DFT results

r2SCAN predicts that gold incorporated on the platinum sublattice in PtCuAl6 (Pmmm, no. 47) (16.7% Au doping) has a density of states within about 0.4 eV of the Fermi level of 0.318 states/eV per atom.
PBEsol predicts that iron incorporated on the platinum sublattice in fluorite-type PtSn2 (1/8 substitution) (remark: doubtful) has a density of states within about 0.4 eV of the Fermi level of 0.367 states/eV per atom.
PBEsol gives a neutral sulfur-site vacancy (next to 1 S) in a sheet of AsS2 (30-atom host supercell) a height between the outermost atoms of 2.937 Å and a largest shift of a host atom of 1.028 Å.
r2SCAN predicts that Gd2TaNbO8 (P2, no. 3) has a net magnetic moment of 1.2 μB/atom.
PBEsol predicts that Ca4Mg6Zn3In (P1, no. 1) has a formation energy of -0.2 eV/atom.
LDA predicts that a neutral nitrogen-site vacancy (site 2 of 5) in InAl5N5As (P3m1, no. 156) (36-atom host supercell) has a density of states within about 0.4 eV of the Fermi level of 0.213 states/eV per atom.
PBEsol gives a neutral tellurium-site vacancy in CdHg2STe2 (C2, no. 5) (24-atom host supercell) a calculated widest gap near the Fermi level of 1.094 eV and a calculated gap between filled and empty levels of 1.094 eV.
PBEsol gives CuZrP2 (100) (P4/nmm, no. 129) (7.1 Å slab) a density of states within about 0.2 eV of the Fermi level of 0.422 states/eV per atom.